W6Cr7 (space group R-3m), -0.75% biaxial strain in the (0001) plane
functional: PBE
lattice constant a: 4.785 Å
unit-cell parameter c: 26.81 Å
mass density: 13.75 g/cm^3
average nearest-neighbor distance ⟨dNN⟩: 2.525 Å
shortest bond length from Cr to its first coordination sphere: 2.374 Å
longest Cr–X distance (X = first-shell neighbor): 2.859 Å

CdMoO₆Te, 2D sheet
functional: r²SCAN
lattice constant a: 5.278 Å
average nearest-neighbor distance ⟨dNN⟩: 1.864 Å
distance between the outermost atomic planes: 7.824 Å
shortest bond length from O to its first coordination sphere: 1.709 Å
longest O–X distance (X = first-shell neighbor): 1.888 Å

In3Cu5O4 (space group C2/m)
functional: PBE
lattice constant a: 10.95 Å
length of lattice vector b: 6.652 Å
unit-cell parameter c: 6.138 Å
mass density: 5.889 g/cm^3
average nearest-neighbor distance ⟨dNN⟩: 1.997 Å
β angle of the conventional unit cell: 113.6 degrees

AlGaTi₂ (space group Pmmm), +2% isotropic strain within the (001) plane
functional: PBE
lattice constant a: 2.881 Å
length of lattice vector b: 4.110 Å
unit-cell parameter c: 5.549 Å
mass density: 4.863 g/cm^3
average nearest-neighbor distance ⟨dNN⟩: 2.773 Å
shortest bond length from Ga to its first coordination sphere: 2.774 Å